Calculated properties

Si2N2O in Cmc21, Sb on Si's site, charge +1, atom: O with 1 Si at 1.66 Å and 1 Sb at 1.87 Å, 1.9 Å from the defect by HSE06 ΔSCF on r2SCAN geometries (remark: such values missed their lab check) -> O 1s binding energy shift with respect to the pristine bulk 0.97 eV